First-principles data

Mg3Sb2 (space group P-3m1), Li on Mg's site, site 1a at 0 0 0 by r2SCAN+rVV10 with HSE06 band edges => (−/0) thermodynamic transition level above the valence band edge 0.01 eV, (−/0) thermodynamic transition level below the conduction band edge 0.62 eV
6H-ZnS (space group #186), P incorporated on the S sublattice, 2b position, fractional coordinates 1/3, 2/3, 0.29 by HSE06 (remark: further charges may be stable) => (+/2+) thermodynamic transition level above the valence band edge 0.03 eV, (+/2+) thermodynamic transition level below the conduction band edge 3.36 eV, (0/+) thermodynamic transition level above the valence band edge 0.55 eV, (0/+) thermodynamic transition level below the conduction band edge 2.84 eV, (−/0) thermodynamic transition level above the valence band edge 0.86 eV, (−/0) thermodynamic transition level below the conduction band edge 2.53 eV; vs expt.: ZnS (phase not stated): defect level above the valence band = 550 meV (for P, acceptor)
orthorhombic Li4GeO4 (space group #63), Ge-site vacancy by r2SCAN with HSE06 band edges (remark: further charges may be stable) => (4−/3−) thermodynamic transition level above the valence band edge 4.59 eV, (4−/3−) thermodynamic transition level below the conduction band edge 1.60 eV
hexagonal LiBaAs (space group #187), interstitial H by r2SCAN+rVV10 with HSE06 band edges => (−/+) thermodynamic transition level above the valence band edge 0.21 eV, (−/+) thermodynamic transition level below the conduction band edge 1.01 eV